formula	space group	theory	remark	result
ordered Mg₀.₇₅Cd₀.₂₅O	Pmmm	r2SCAN	without LO-TO splitting	highest zone-center phonon frequency 596 cm⁻¹
P2 Sc1 Ta1	R-3m	r2SCAN	-	density of states within about 0.2 eV of the Fermi level 0.348 states/eV per atom; mean Fermi velocity 5.493 10⁵ m/s; Drude plasma energy (mean over directions) 4.372 eV; Drude plasma energy (in the basal plane) 4.705 eV; Drude plasma energy (along c) 3.617 eV; resistivity times mean free path, ρλ (mean over directions) 15.90 10⁻¹⁶ Ω m²